Computed values

melt-quenched amorphous zinc tin indium gallium oxide (Zn0.3Sn0.28In0.24Ga0.18O1.49); r2SCAN+rVV10 (remark: a learned potential made the glass); constant-volume specific heat (harmonic approximation, 100 K): 0.183 J/(g K); constant-volume specific heat (harmonic approximation, 150 K): 0.266 J/(g K); constant-volume specific heat (harmonic approximation, 200 K): 0.331 J/(g K); constant-volume specific heat (harmonic approximation, 250 K): 0.378 J/(g K); constant-volume specific heat (harmonic approximation, 300 K): 0.412 J/(g K); constant-volume specific heat (harmonic approximation, 400 K): 0.456 J/(g K)
a-Fe-B-Al (27 at.% B and 5 at.% Al, balance Fe); r2SCAN (remark: a learned potential made the glass); constant-volume specific heat (harmonic approximation, 500 K): 0.549 J/(g K); constant-volume specific heat (harmonic approximation, 600 K): 0.561 J/(g K)
melt-quenched amorphous Te-Se-Ge (35 at.% Se and 26 at.% Ge, balance Te); r2SCAN+rVV10 (remark: a learned potential made the glass); constant-volume specific heat (harmonic approximation, 500 K): 0.255 J/(g K); constant-volume specific heat (harmonic approximation, 600 K): 0.256 J/(g K)
melt-quenched amorphous silicon lanthanum aluminum oxide (Si0.69La0.21Al0.1O1.845); r2SCAN+rVV10 (remark: a learned potential made the glass); constant-volume specific heat (harmonic approximation, 500 K): 0.711 J/(g K); constant-volume specific heat (harmonic approximation, 600 K): 0.752 J/(g K)
amorphous Co77B12P11; r2SCAN (remark: a learned potential made the glass); constant-volume specific heat (harmonic approximation, 500 K): 0.472 J/(g K); constant-volume specific heat (harmonic approximation, 600 K): 0.480 J/(g K)
melt-quenched amorphous niobium gallium oxide (Nb0.55Ga0.45O2.05); r2SCAN+rVV10 (remark: a learned potential made the glass); constant-volume specific heat (harmonic approximation, 500 K): 0.579 J/(g K); constant-volume specific heat (harmonic approximation, 600 K): 0.601 J/(g K)
amorphous Fe57B20W13Co10; r2SCAN (remark: a learned potential made the glass); constant-volume specific heat (harmonic approximation, 500 K): 0.369 J/(g K); constant-volume specific heat (harmonic approximation, 600 K): 0.376 J/(g K)
melt-quenched amorphous Te-Ge-Se-Si (29 at.% Ge, 16 at.% Se and 13 at.% Si, balance Te); r2SCAN+rVV10 (remark: a learned potential made the glass); constant-volume specific heat (harmonic approximation, 500 K): 0.268 J/(g K); constant-volume specific heat (harmonic approximation, 600 K): 0.270 J/(g K)
amorphous (ZrO2)0.693(Ta2O5)0.261(Lu2O3)0.046; r2SCAN+rVV10 (remark: a learned potential made the glass); constant-volume specific heat (harmonic approximation, 100 K): 0.147 J/(g K); constant-volume specific heat (harmonic approximation, 150 K): 0.221 J/(g K); constant-volume specific heat (harmonic approximation, 200 K): 0.279 J/(g K); constant-volume specific heat (harmonic approximation, 250 K): 0.322 J/(g K); constant-volume specific heat (harmonic approximation, 300 K): 0.354 J/(g K); constant-volume specific heat (harmonic approximation, 400 K): 0.395 J/(g K)
melt-quenched amorphous tin zinc germanium oxide (Sn0.48Zn0.37Ge0.15O1.63); r2SCAN+rVV10 (remark: a learned potential made the glass); constant-volume specific heat (harmonic approximation, 100 K): 0.184 J/(g K); constant-volume specific heat (harmonic approximation, 150 K): 0.269 J/(g K); constant-volume specific heat (harmonic approximation, 200 K): 0.335 J/(g K); constant-volume specific heat (harmonic approximation, 250 K): 0.385 J/(g K); constant-volume specific heat (harmonic approximation, 300 K): 0.422 J/(g K); constant-volume specific heat (harmonic approximation, 400 K): 0.469 J/(g K)
amorphous (In2O3)0.579(Al2O3)0.15(Ga2O3)0.14(SnO2)0.131; r2SCAN+rVV10 (remark: a learned potential made the glass); constant-volume specific heat (harmonic approximation, 500 K): 0.476 J/(g K); constant-volume specific heat (harmonic approximation, 600 K): 0.492 J/(g K)
melt-quenched amorphous hafnium lead silicon oxide (Hf0.65Pb0.25Si0.1O1.75); r2SCAN+rVV10 (remark: a learned potential made the glass); constant-volume specific heat (harmonic approximation, 500 K): 0.309 J/(g K); constant-volume specific heat (harmonic approximation, 600 K): 0.319 J/(g K)
melt-quenched amorphous SiAlZrBON (22.8 at.% Si, 10.4 at.% Al, 4.4 at.% Zr, 2.4 at.% B, 33 at.% O and 27 at.% N); r2SCAN+rVV10 (remark: a learned potential made the glass); constant-volume specific heat (harmonic approximation, 100 K): 0.199 J/(g K); constant-volume specific heat (harmonic approximation, 150 K): 0.342 J/(g K); constant-volume specific heat (harmonic approximation, 200 K): 0.468 J/(g K); constant-volume specific heat (harmonic approximation, 250 K): 0.575 J/(g K); constant-volume specific heat (harmonic approximation, 300 K): 0.664 J/(g K); constant-volume specific heat (harmonic approximation, 400 K): 0.796 J/(g K)
amorphous Sn61Ga18In12Zn9 oxide; r2SCAN+rVV10 (remark: a learned potential made the glass); constant-volume specific heat (harmonic approximation, 100 K): 0.166 J/(g K); constant-volume specific heat (harmonic approximation, 150 K): 0.247 J/(g K); constant-volume specific heat (harmonic approximation, 200 K): 0.310 J/(g K); constant-volume specific heat (harmonic approximation, 250 K): 0.358 J/(g K); constant-volume specific heat (harmonic approximation, 300 K): 0.393 J/(g K); constant-volume specific heat (harmonic approximation, 400 K): 0.438 J/(g K)
melt-quenched amorphous Si0.214B0.243N0.543:H (30 at.% H, ρ = 1.950 g/cm³); r2SCAN+rVV10 (remark: a learned potential made the glass); constant-volume specific heat (harmonic approximation, 100 K): 0.254 J/(g K); constant-volume specific heat (harmonic approximation, 150 K): 0.433 J/(g K); constant-volume specific heat (harmonic approximation, 200 K): 0.609 J/(g K); constant-volume specific heat (harmonic approximation, 250 K): 0.775 J/(g K); constant-volume specific heat (harmonic approximation, 300 K): 0.926 J/(g K); constant-volume specific heat (harmonic approximation, 400 K): 1.18 J/(g K)
melt-quenched amorphous SiYON (35.1 at.% Si, 2.2 at.% Y, 40.7 at.% O and 21.9 at.% N); r2SCAN+rVV10 (remark: a learned potential made the glass); constant-volume specific heat (harmonic approximation, 100 K): 0.211 J/(g K); constant-volume specific heat (harmonic approximation, 150 K): 0.355 J/(g K); constant-volume specific heat (harmonic approximation, 200 K): 0.481 J/(g K); constant-volume specific heat (harmonic approximation, 250 K): 0.589 J/(g K); constant-volume specific heat (harmonic approximation, 300 K): 0.680 J/(g K); constant-volume specific heat (harmonic approximation, 400 K): 0.818 J/(g K)
a-W-Al-Ta (18 at.% Al and 7 at.% Ta, balance W); r2SCAN (remark: a learned potential made the glass; some cells are partly ordered); constant-volume specific heat (harmonic approximation, 100 K): 0.104 J/(g K); constant-volume specific heat (harmonic approximation, 150 K): 0.128 J/(g K); constant-volume specific heat (harmonic approximation, 200 K): 0.140 J/(g K); constant-volume specific heat (harmonic approximation, 250 K): 0.147 J/(g K); constant-volume specific heat (harmonic approximation, 300 K): 0.150 J/(g K); constant-volume specific heat (harmonic approximation, 400 K): 0.155 J/(g K)
melt-quenched amorphous indium zinc tin gallium oxide (In0.57Zn0.22Sn0.13Ga0.08O1.455); r2SCAN+rVV10 (remark: a learned potential made the glass); constant-volume specific heat (harmonic approximation, 500 K): 0.449 J/(g K); constant-volume specific heat (harmonic approximation, 600 K): 0.461 J/(g K)
amorphous Zn54Ge30Mg9Ga7 oxide; r2SCAN+rVV10 (remark: a learned potential made the glass); constant-volume specific heat (harmonic approximation, 500 K): 0.606 J/(g K); constant-volume specific heat (harmonic approximation, 600 K): 0.627 J/(g K)
amorphous In66Zn34 oxide; r2SCAN+rVV10 (remark: a learned potential made the glass); constant-volume specific heat (harmonic approximation, 100 K): 0.184 J/(g K); constant-volume specific heat (harmonic approximation, 150 K): 0.262 J/(g K); constant-volume specific heat (harmonic approximation, 200 K): 0.320 J/(g K); constant-volume specific heat (harmonic approximation, 250 K): 0.362 J/(g K); constant-volume specific heat (harmonic approximation, 300 K): 0.391 J/(g K); constant-volume specific heat (harmonic approximation, 400 K): 0.427 J/(g K)
melt-quenched amorphous SiMgON (32 at.% Si, 5.2 at.% Mg, 50.3 at.% O and 12.6 at.% N); r2SCAN+rVV10 (remark: a learned potential made the glass); constant-volume specific heat (harmonic approximation, 100 K): 0.241 J/(g K); constant-volume specific heat (harmonic approximation, 150 K): 0.398 J/(g K); constant-volume specific heat (harmonic approximation, 200 K): 0.533 J/(g K); constant-volume specific heat (harmonic approximation, 250 K): 0.646 J/(g K); constant-volume specific heat (harmonic approximation, 300 K): 0.741 J/(g K); constant-volume specific heat (harmonic approximation, 400 K): 0.884 J/(g K)
melt-quenched amorphous Te-Sb-In (34 at.% Sb and 11 at.% In, balance Te); r2SCAN+rVV10 (remark: a learned potential made the glass); constant-volume specific heat (harmonic approximation, 100 K): 0.169 J/(g K); constant-volume specific heat (harmonic approximation, 150 K): 0.185 J/(g K); constant-volume specific heat (harmonic approximation, 200 K): 0.192 J/(g K); constant-volume specific heat (harmonic approximation, 250 K): 0.195 J/(g K); constant-volume specific heat (harmonic approximation, 300 K): 0.197 J/(g K); constant-volume specific heat (harmonic approximation, 400 K): 0.198 J/(g K)
melt-quenched amorphous hafnium aluminum oxide (Hf0.92Al0.08O1.96); r2SCAN+rVV10 (remark: a learned potential made the glass); constant-volume specific heat (harmonic approximation, 500 K): 0.332 J/(g K); constant-volume specific heat (harmonic approximation, 600 K): 0.343 J/(g K)
melt-quenched amorphous tantalum hafnium oxide (Ta0.94Hf0.06O2.47); r2SCAN+rVV10 (remark: a learned potential made the glass); constant-volume specific heat (harmonic approximation, 500 K): 0.345 J/(g K); constant-volume specific heat (harmonic approximation, 600 K): 0.358 J/(g K)